Relaxed structures from a DFT study of O on Sb's site at the Al core of the 30° Shockley partial in AlSb (F-43m)

They can include metastable forms and reference structures, such as a clean host or a free molecule. Learned potentials proposed many of the starting structures, and made any amorphous part.

The defect in the dipole's cell (Al288OSb287, charge +1), relaxed in r2SCAN:
576
Lattice="23.3494 -21.4254 1.0394 22.1577 21.4254 -0.9375 0 0 17.4789" pbc="T T T"
Sb 13.612 10.246 -0.406
Al 16.156 11.12 -0.268
Al 31.294 11.139 -0.327
Sb 18.73 6.687 -0.214
Sb 26.31 6.67 -0.176
Al 21.261 7.564 -0.178
Al 28.825 7.553 -0.231
Sb 21.231 10.238 -0.195
Sb 28.791 10.225 -0.239
Al 23.756 11.123 -0.187
Sb 16.191 13.807 -0.25
Sb 23.757 13.798 -0.15
Al 18.737 14.684 -0.165
Al 26.276 14.688 -0.181
Sb 23.873 3.108 -0.088
Al 18.801 4.014 -0.14
Al 26.387 3.999 -0.112
Sb 18.82 17.358 -0.07
Sb 26.3 17.363 -0.098
Al 24 0.437 0.043
Al 16.573 0.458 0.048
Al 21.359 18.281 -0.042
Sb 14.119 -0.488 0.136
Al 14.142 -3.169 0.299
Al 29.263 -3.117 0.252
Sb 34.372 -3.951 0.391
Al 11.685 -6.868 0.499
Al 34.422 -6.68 0.512
Sb 11.712 -4.238 0.507
Sb 9.136 -7.632 0.643
Al 36.989 -3.658 0.763
Al 6.645 -3.151 0.771
Sb 6.701 -0.458 0.931
Al 4.253 0.486 1.043
Sb 44.964 -0.471 1.166
Al 42.479 0.43 1.233
Sb 4.613 3.143 1.319
O 38.174 0.174 1.384
Al 7.181 4.009 1.394
Sb 7.24 6.69 1.495
Al 37.652 4.145 1.628
Sb 37.618 6.791 1.658
Al 9.791 7.543 1.7
Sb 12.441 3.073 1.825
Sb 35.139 3.282 1.798
Al 32.587 7.62 1.807
Sb 32.57 10.279 1.834
Al 12.345 11.161 1.756
Sb 14.912 6.683 1.865
Sb 30.098 6.674 1.945
Sb 17.431 10.249 1.931
Sb 10.438 -0.67 1.996
Al 14.969 4.005 1.951
Al 30.166 3.999 2.018
Sb 22.527 6.673 2.017
Al 17.447 7.569 1.957
Al 25.048 7.557 2.009
Sb 25.014 10.23 1.995
Al 19.967 11.126 1.989
Al 27.532 11.113 1.953
Sb 19.983 13.802 2.027
Sb 27.522 13.784 1.987
Al 22.512 14.696 2.046
Sb 32.727 -0.51 2.092
Sb 20.077 3.118 2.068
Sb 27.66 3.108 2.078
Al 22.6 4.001 2.083
Sb 22.567 17.371 2.143
Al 25.091 18.281 2.117
Sb 25.304 -0.458 2.223
Al 20.238 0.45 2.245
Al 27.812 0.438 2.187
Sb 17.732 -0.448 2.293
Al 12.822 0.447 2.253
Sb 20.425 -18.306 2.395
Al 22.936 -17.385 2.357
Sb 22.999 -14.71 2.442
Al 22.991 -6.684 2.449
Sb 22.928 -4.012 2.376
Al 17.878 -3.12 2.404
Al 25.448 -3.127 2.382
Al 17.983 -13.787 2.506
Al 25.526 -13.822 2.452
Sb 17.981 -11.121 2.534
Sb 25.547 -11.145 2.482
Al 28.079 -10.263 2.53
Al 20.499 -10.24 2.484
Sb 20.472 -7.569 2.466
Sb 28.068 -7.584 2.5
Sb 15.377 -4.029 2.499
Sb 30.56 -4.018 2.479
Al 15.421 -6.704 2.55
Al 30.599 -6.698 2.584
Al 10.4 -3.285 2.619
Al 33.093 -3.122 2.584
Sb 33.165 -11.183 2.688
Al 12.936 -10.285 2.676
Sb 12.921 -7.623 2.711
Sb 35.71 -7.557 2.737
Al 7.875 -6.757 2.842
Al 38.255 -6.681 2.941
Sb 7.886 -4.093 2.905
Sb 38.322 -3.948 3.042
Al 8.164 0.457 3.002
Al 38.674 0.507 3.015
Al 34.621 1.014 3.011
Al 40.925 -3.101 3.13
Sb 3.097 -0.463 3.243
Al 0.612 0.462 3.308
Sb 41.138 -0.44 3.361
Sb 8.504 3.082 3.563
Sb 38.838 3.128 3.743
Al 11.08 3.91 3.943
Sb 11.076 6.616 3.916
Al 36.37 7.629 3.872
Al 33.896 4.184 4.028
Sb 33.835 6.821 3.999
Al 13.61 7.553 4.026
Sb 13.611 10.252 3.968
Al 31.311 11.137 4.039
Al 28.835 7.565 4.133
Sb 28.8 10.237 4.127
Al 16.143 11.157 4.09
Sb 16.161 13.856 4.114
Sb 16.257 3.115 4.177
Sb 31.453 3.091 4.185
Al 18.791 4.005 4.234
Sb 18.724 6.681 4.158
Sb 26.321 6.672 4.19
Al 21.255 7.562 4.194
Sb 21.232 10.238 4.176
Al 23.758 11.126 4.184
Sb 23.768 13.803 4.22
Al 18.713 14.712 4.201
Al 26.29 14.696 4.189
Sb 23.878 3.11 4.277
Al 26.389 3.999 4.254
Sb 18.759 17.388 4.297
Sb 26.344 17.375 4.271
Al 21.303 18.29 4.328
Sb 21.538 -0.452 4.417
Sb 29.024 -0.464 4.416
Al 24.042 0.44 4.399
Al 31.532 0.389 4.35
Al 16.408 0.451 4.445
Sb 24.175 -18.286 4.539
Al 19.175 -17.376 4.587
Al 26.71 -17.384 4.553
Sb 26.784 -14.709 4.642
Al 21.743 -13.811 4.633
Sb 24.258 -7.576 4.643
Sb 19.151 -4.015 4.585
Sb 26.729 -4.023 4.589
Al 21.66 -3.122 4.552
Al 29.253 -3.127 4.635
Sb 13.88 -0.469 4.563
Sb 19.227 -14.701 4.671
Al 29.323 -13.827 4.709
Sb 21.755 -11.136 4.666
Sb 29.358 -11.144 4.729
Al 24.279 -10.251 4.664
Al 16.723 -10.248 4.732
Sb 16.698 -7.58 4.72
Al 19.21 -6.687 4.653
Al 26.785 -6.697 4.672
Al 14.099 -3.139 4.674
Sb 14.214 -11.145 4.833
Al 31.897 -10.26 4.849
Sb 31.909 -7.564 4.791
Sb 34.475 -3.924 4.807
Al 11.627 -6.696 4.879
Al 34.442 -6.632 4.896
Sb 11.591 -3.998 4.892
Sb 9.131 -7.62 5.012
Al 6.712 -3.157 5.138
Al 37.024 -3.027 5.229
Sb 6.979 -0.475 5.245
Sb 37.464 -0.384 5.404
Al 4.452 0.454 5.383
Sb 44.801 -0.453 5.546
Al 35.071 0.76 5.501
Al 42.302 0.47 5.618
Sb 4.643 3.127 5.682
Al 7.199 4.002 5.745
Sb 7.25 6.685 5.853
Al 37.64 4.098 5.959
Sb 37.639 6.755 6.026
Al 9.796 7.546 6.064
Al 12.342 11.172 6.128
Sb 12.402 3.049 6.218
Sb 35.133 3.31 6.202
Sb 14.899 6.668 6.239
Al 32.583 7.625 6.217
Sb 32.568 10.283 6.217
Al 14.947 3.982 6.329
Sb 30.094 6.675 6.31
Al 17.435 7.573 6.321
Sb 17.419 10.259 6.287
Al 27.532 11.108 6.323
Sb 20.084 3.116 6.433
Sb 27.654 3.107 6.443
Al 30.161 4 6.355
Sb 22.531 6.673 6.383
Al 25.051 7.555 6.374
Sb 25.014 10.227 6.363
Al 19.959 11.133 6.352
Sb 19.974 13.812 6.384
Sb 27.518 13.778 6.361
Al 22.505 14.703 6.407
Sb 32.908 -0.425 6.54
Al 22.605 4 6.45
Sb 22.559 17.38 6.491
Al 25.087 18.289 6.466
Sb 17.762 -0.454 6.593
Sb 25.276 -0.461 6.613
Al 20.261 0.448 6.576
Al 27.776 0.436 6.591
Al 22.916 -17.385 6.732
Sb 20.39 -18.283 6.768
Sb 22.989 -14.709 6.813
Al 25.516 -13.815 6.824
Sb 20.469 -7.57 6.843
Al 22.988 -6.687 6.823
Sb 15.38 -4.036 6.84
Sb 22.924 -4.014 6.752
Al 17.879 -3.125 6.758
Al 25.444 -3.13 6.756
Al 12.667 0.429 6.805
Al 17.99 -13.792 6.873
Sb 17.982 -11.124 6.909
Sb 25.547 -11.138 6.853
Al 28.08 -10.256 6.903
Al 20.499 -10.242 6.858
Sb 28.076 -7.576 6.871
Al 15.427 -6.709 6.906
Sb 30.578 -3.999 6.85
Al 33.109 -3.072 6.924
Al 12.936 -10.288 7.018
Sb 12.925 -7.628 7.008
Al 30.609 -6.682 6.952
Sb 33.167 -11.181 7.056
Sb 35.709 -7.553 7.113
Al 7.87 -6.769 7.221
Al 10.376 -3.281 7.195
Al 38.244 -6.658 7.336
Sb 7.866 -4.109 7.312
Sb 38.286 -3.967 7.425
Al 40.86 -3.118 7.533
Sb 3.107 -0.451 7.527
Al 0.604 0.461 7.613
Al 8.005 0.485 7.558
Sb 10.372 -0.663 7.81
Sb 41.041 -0.446 7.796
Al 38.534 0.478 7.835
Sb 8.466 3.113 7.955
Sb 38.794 3.142 8.135
Al 36.372 7.617 8.237
Al 11.058 3.926 8.325
Sb 11.067 6.626 8.288
Sb 13.612 10.252 8.334
Al 33.863 4.09 8.412
Sb 33.854 6.751 8.377
Al 13.605 7.556 8.396
Al 31.296 11.137 8.412
Sb 16.279 3.115 8.542
Sb 18.73 6.689 8.516
Al 28.827 7.551 8.504
Sb 21.229 10.243 8.539
Sb 28.793 10.223 8.497
Al 23.755 11.126 8.549
Al 16.147 11.152 8.462
Sb 16.17 13.843 8.482
Sb 23.874 3.106 8.647
Sb 31.395 3.137 8.555
Al 18.802 4.015 8.595
Al 26.388 3.997 8.624
Sb 26.312 6.668 8.561
Al 21.26 7.568 8.558
Sb 23.753 13.801 8.584
Al 18.716 14.711 8.571
Al 26.273 14.689 8.555
Sb 26.296 17.364 8.637
Al 31.583 0.475 8.681
Sb 18.778 17.387 8.663
Al 21.32 18.291 8.695
Sb 21.49 -0.451 8.798
Sb 29.085 -0.454 8.766
Al 24.001 0.435 8.78
Al 16.574 0.458 8.786
Sb 24.173 -18.29 8.9
Al 26.712 -17.39 8.909
Al 21.644 -3.122 8.922
Sb 14.12 -0.488 8.875
Al 19.151 -17.388 8.975
Sb 19.214 -14.712 9.048
Sb 26.784 -14.713 9.001
Al 21.734 -13.819 9.007
Sb 21.754 -11.143 9.037
Al 24.277 -10.254 9.036
Sb 24.262 -7.578 9.013
Al 19.195 -6.686 9.025
Al 26.789 -6.693 9.04
Sb 19.132 -4.012 8.957
Sb 26.735 -4.018 8.958
Al 14.143 -3.169 9.039
Al 29.26 -3.121 8.999
Al 29.326 -13.838 9.072
Sb 29.358 -11.153 9.096
Al 16.711 -10.251 9.103
Sb 16.681 -7.579 9.094
Sb 14.196 -11.139 9.201
Al 31.896 -10.262 9.217
Sb 31.907 -7.565 9.161
Al 11.686 -6.868 9.242
Sb 11.713 -4.238 9.248
Sb 34.466 -3.916 9.169
Al 34.437 -6.62 9.264
Sb 9.137 -7.634 9.381
Al 6.643 -3.151 9.508
Al 37.023 -3.042 9.634
Sb 6.692 -0.458 9.668
Al 4.241 0.485 9.78
Sb 44.865 -0.453 9.903
Al 42.358 0.46 9.975
Sb 37.236 -0.391 10.092
Sb 4.609 3.14 10.059
Al 7.177 4.009 10.133
Sb 7.238 6.689 10.234
Al 37.582 4.063 10.365
Sb 37.626 6.728 10.401
Al 9.789 7.544 10.44
Al 12.343 11.166 10.495
Sb 12.443 3.073 10.563
Sb 35.079 3.241 10.584
Sb 14.913 6.682 10.602
Al 32.583 7.632 10.563
Sb 17.433 10.245 10.649
Sb 32.568 10.289 10.579
Sb 10.437 -0.67 10.734
Al 14.97 4.004 10.689
Sb 30.094 6.683 10.685
Al 17.449 7.567 10.687
Al 25.048 7.557 10.745
Sb 25.013 10.23 10.73
Al 19.965 11.133 10.722
Al 27.532 11.112 10.689
Sb 27.521 13.784 10.722
Sb 20.077 3.119 10.804
Sb 27.65 3.109 10.816
Al 22.6 4.001 10.819
Al 30.152 4.01 10.756
Sb 22.526 6.674 10.752
Sb 19.978 13.811 10.755
Al 22.508 14.702 10.78
Al 25.083 18.283 10.85
Sb 32.763 -0.443 10.897
Al 27.8 0.437 10.935
Sb 22.558 17.378 10.869
Sb 25.294 -0.459 10.965
Sb 17.732 -0.448 11.031
Al 12.822 0.447 10.992
Al 20.238 0.45 10.982
Sb 20.394 -18.291 11.141
Al 22.918 -17.39 11.1
Sb 22.923 -4.016 11.115
Al 17.878 -3.121 11.144
Al 25.442 -3.129 11.12
Sb 22.99 -14.715 11.182
Al 17.975 -13.806 11.249
Al 25.518 -13.825 11.192
Sb 25.544 -11.148 11.222
Al 20.493 -10.249 11.224
Sb 20.468 -7.576 11.206
Sb 28.068 -7.585 11.24
Al 22.987 -6.689 11.188
Sb 15.378 -4.031 11.239
Sb 30.558 -4.014 11.221
Sb 17.977 -11.136 11.275
Al 28.076 -10.264 11.269
Al 15.422 -6.705 11.291
Al 30.599 -6.692 11.319
Al 33.079 -3.073 11.273
Sb 33.165 -11.183 11.427
Al 12.94 -10.29 11.42
Al 10.399 -3.284 11.358
Al 35.104 0.694 11.385
Sb 12.923 -7.627 11.452
Sb 35.716 -7.559 11.474
Al 7.874 -6.758 11.579
Sb 7.885 -4.094 11.641
Al 38.255 -6.679 11.705
Al 8.162 0.455 11.736
Sb 38.312 -3.992 11.805
Al 40.882 -3.13 11.902
Sb 3.07 -0.46 11.972
Al 0.575 0.46 12.034
Sb 41.123 -0.464 12.157
Sb 8.503 3.08 12.3
Al 38.617 0.384 12.374
Sb 38.796 3.09 12.512
Al 36.375 7.601 12.608
Al 11.079 3.907 12.681
Sb 11.075 6.611 12.653
Sb 33.833 6.817 12.746
Sb 13.612 10.24 12.702
Al 33.868 4.18 12.764
Al 13.609 7.545 12.764
Al 16.157 11.112 12.826
Al 31.307 11.143 12.783
Sb 16.191 13.791 12.829
Sb 16.258 3.114 12.915
Sb 31.423 3.114 12.926
Sb 18.724 6.68 12.892
Sb 26.317 6.674 12.93
Al 21.255 7.561 12.93
Al 28.83 7.57 12.873
Sb 21.231 10.237 12.909
Sb 28.796 10.241 12.867
Al 23.758 11.125 12.919
Al 18.723 14.698 12.947
Al 26.29 14.695 12.924
Sb 23.874 3.11 13.016
Al 18.793 4.004 12.971
Al 26.384 4.001 12.993
Sb 23.767 13.803 12.952
Sb 18.779 17.376 13.041
Sb 26.343 17.375 13.002
Al 24.034 0.441 13.14
Al 31.515 0.423 13.083
Al 21.316 18.286 13.07
Sb 21.533 -0.452 13.158
Sb 29.019 -0.46 13.158
Al 16.409 0.45 13.184
Sb 24.163 -18.289 13.278
Al 19.141 -17.403 13.348
Al 26.701 -17.387 13.291
Sb 19.149 -4.018 13.325
Sb 26.72 -4.026 13.327
Al 21.658 -3.123 13.292
Sb 13.88 -0.469 13.302
Sb 19.211 -14.723 13.418
Sb 26.78 -14.711 13.38
Al 21.73 -13.825 13.376
Al 29.319 -13.828 13.448
Sb 21.748 -11.147 13.407
Al 24.271 -10.258 13.403
Sb 24.253 -7.582 13.382
Al 19.208 -6.691 13.393
Al 26.78 -6.7 13.408
Al 14.099 -3.139 13.412
Al 29.24 -3.123 13.363
Sb 29.357 -11.144 13.467
Al 16.721 -10.256 13.471
Sb 16.697 -7.586 13.46
Sb 31.914 -7.561 13.525
Sb 34.485 -3.91 13.507
Sb 14.218 -11.168 13.57
Al 31.897 -10.259 13.585
Al 11.625 -6.694 13.616
Al 34.446 -6.619 13.618
Sb 11.59 -3.997 13.63
Sb 9.129 -7.616 13.752
Al 6.711 -3.158 13.872
Al 37.041 -3.019 13.981
Sb 6.978 -0.475 13.976
Al 35.186 0.683 14.017
Al 4.45 0.454 14.105
Sb 44.814 -0.458 14.302
Al 42.316 0.459 14.385
Sb 4.642 3.126 14.415
Al 7.198 3.999 14.481
Sb 7.248 6.682 14.59
Sb 37.471 -0.455 14.737
Al 37.605 4.066 14.716
Sb 37.635 6.731 14.775
Al 9.795 7.539 14.801
Sb 35.115 3.218 14.882
Al 12.341 11.154 14.861
Sb 12.401 3.047 14.956
Sb 14.9 6.663 14.978
Al 32.581 7.628 14.954
Sb 17.428 10.238 15.032
Sb 32.567 10.285 14.958
Al 14.947 3.978 15.069
Al 30.145 4.014 15.088
Sb 22.528 6.674 15.122
Sb 30.088 6.687 15.053
Al 17.439 7.557 15.064
Al 25.049 7.557 15.114
Sb 25.012 10.229 15.102
Al 19.965 11.119 15.092
Al 27.53 11.109 15.064
Sb 19.988 13.796 15.123
Sb 27.515 13.779 15.1
Al 22.517 14.695 15.146
Sb 32.97 -0.381 15.214
Sb 20.083 3.118 15.174
Sb 27.644 3.11 15.185
Al 22.604 4.001 15.191
Sb 22.576 17.371 15.227
Al 25.1 18.286 15.204
Sb 17.76 -0.454 15.333
Al 20.259 0.449 15.317
Al 27.765 0.438 15.324
Sb 25.268 -0.461 15.354
Sb 20.384 -18.291 15.52
Al 22.91 -17.388 15.474
Sb 22.922 -4.016 15.492
Al 17.879 -3.125 15.497
Al 25.441 -3.13 15.495
Al 12.667 0.428 15.544
Sb 22.986 -14.712 15.553
Al 17.982 -13.804 15.619
Al 25.514 -13.817 15.563
Sb 17.979 -11.134 15.649
Sb 25.545 -11.14 15.591
Al 28.078 -10.257 15.64
Al 20.494 -10.247 15.597
Sb 20.467 -7.574 15.582
Sb 28.074 -7.577 15.607
Al 15.426 -6.709 15.643
Al 22.986 -6.689 15.562
Sb 15.379 -4.036 15.579
Sb 30.566 -3.999 15.578
Al 33.077 -3.033 15.566
Al 12.935 -10.288 15.747
Sb 12.924 -7.629 15.743
Al 30.607 -6.683 15.678
Sb 33.164 -11.189 15.792
Sb 35.71 -7.571 15.836
Al 10.374 -3.28 15.933
Al 7.868 -6.766 15.961
Al 38.279 -6.783 16.053
Sb 7.863 -4.106 16.05
Sb 38.382 -4.094 16.071
Al 40.927 -3.123 16.296
Sb 3.139 -0.455 16.261
Al 0.646 0.462 16.343
Al 8.003 0.484 16.294
Sb 10.371 -0.663 16.549
Sb 41.093 -0.456 16.588
Sb 8.465 3.112 16.692
Sb 38.79 3.143 16.901
Sb 11.066 6.623 17.027
Al 36.362 7.63 16.96
Al 11.057 3.923 17.063
Al 33.866 4.053 17.086
Sb 33.858 6.725 17.101
Al 13.605 7.549 17.135
Al 38.654 0.47 17.221
Al 31.593 0.479 17.335
Sb 16.278 3.115 17.283
Sb 31.393 3.137 17.284
Sb 29.094 -0.451 17.489
Sb 21.489 -0.449 17.539
Sb 24.183 -18.289 17.634
Al 26.719 -17.389 17.645
Al 19.15 -17.391 17.732
Sb 26.786 -14.713 17.739
Al 21.736 -13.818 17.749
Sb 19.132 -4.011 17.696
Sb 26.738 -4.016 17.697
Al 21.645 -3.12 17.663
Sb 19.218 -14.713 17.792
Al 29.327 -13.842 17.81
Sb 29.354 -11.157 17.834
Sb 21.756 -11.141 17.777
Al 24.279 -10.252 17.775
Al 16.709 -10.249 17.839
Sb 16.68 -7.577 17.831
Sb 24.264 -7.576 17.751
Al 19.195 -6.685 17.764
Al 26.791 -6.692 17.778
Sb 14.19 -11.128 17.934
Sb 31.887 -7.581 17.895
Al 31.893 -10.278 17.953
